DFT results

r2SCAN run on SrAsO3 in P1 finished: E_f = -2.26 eV per atom
r2SCAN+rVV10 run on La6NiBi2 in P-62m (remark: metallic, and in good metals electrons carry most of the heat) finished: K/μ = 2.16, longitudinal elastic wave velocity (vl) = 3.09 km/s, vt = 1.65 km/s, average acoustic velocity = 1.85 km/s, Debye temperature θD = 174 K, κph,min = 0.35 W/(m K)
r2SCAN run on RhPdPt in Pmmn finished: unscreened free-electron (Drude) plasma energy = 6.36 eV, lowest unscreened intraband plasma energy over electric-field directions = 5.65 eV, negative of the ratio of the real to the imaginary part of the permittivity at 633 nm = 1.3, solar absorptance αs (opaque) = 18 %, T_vis of a 10 nm film = 16 %, width of the hyperbolic frequency range = 0.00 eV
r2SCAN run on Ba3ZnIn4 in Pmmn finished: E_f = -0.53 eV per atom
r2SCAN run on CeNiSnH in Pnma finished: magnetic moment = 0.00 μB per atom
r2SCAN run on YTi4Ir5 in P4/mmm finished: real part ε1 of the complex permittivity for 633 nm light = 7.3, ε2 at 633 nm = 21
r2SCAN+rVV10 run on AuSnTe in Pca21 finished: mean atomic volume = 25.8 A^3/atom
r2SCAN run on ordered Sc0.25Ga0.75N in Cm finished: incompressibility = 178 GPa
r2SCAN+U run on Sr6ScCr(BO3)6 in R-3 finished: O 2p orbital occupancy per atom = 5.1, occupied O 2p band centre relative to the VBM = -2.92 eV
r2SCAN+rVV10 run on Mg2Ga2SeS4 in P-3m1 finished: ab-plane effective electron mass = 0.19 m_0, electron mass parallel to the c-axis = 0.41 m_0
r2SCAN+SOC run on zinc aluminate spinel finished: spin-orbit split-off energy = 0.003 eV, valence-band spin splitting Δv = 0.00 meV, k-linear spin-splitting coefficient of the valence band = 0.00 eV Å, spin-orbit-induced spin splitting in the conduction band = 0.00 meV, CB spin-splitting coefficient α = 0.00 eV Å
r2SCAN run on VMn2CoIr2Ga2 in P-4m2 finished: ħω_p = 3.44 eV, RMS Fermi velocity = 3.77 ×10⁵ m/s, ρλ = 16.7 ×10⁻¹⁶ Ω m², smallest intraband plasma frequency = 3.02 eV, largest principal plasma frequency = 3.64 eV, resistivity–mean free path product along the best axis = 14.9 ×10⁻¹⁶ Ω m²